{"formula": "ordered In0.5Ga0.5Sb(11-20) slab", "sg": "P3m1", "case": "8.9 Å film", "xc": "DFT-PBE", "VBM depth below vacuum [eV]": 4.63}
{"formula": "corundum-type indium oxide(0001) slab", "sg": "R-3c", "case": "9.8 Å film", "xc": "DFT-PBEsol", "VBM depth below vacuum [eV]": 6.48, "experimental value": "In2O3 (Ia-3): ionisation energy = 8.15 eV"}
{"formula": "LiCuS", "sg": "P63/mmc", "case": "(11-20) surface, 7.8 Å film", "xc": "DFT-r2SCAN", "VBM depth below vacuum [eV]": 5.54}
{"formula": "Ge4H", "case": "free-standing 2D crystal, with Cl for the outermost H", "xc": "DFT-PBE", "VBM depth below vacuum [eV]": 5.86}